First-principles data

- trigonal cadmium zinc sulfide CdZnS2 (11-20) surface (space group P3m1, #156), 7.9 Å thin film: PBE E_surf 0.3 J m-2
- trigonal Ga2SSe (space group P-3m1, #164), sheet, 2 ML: LDA E_vac − E_VBM 6.0 eV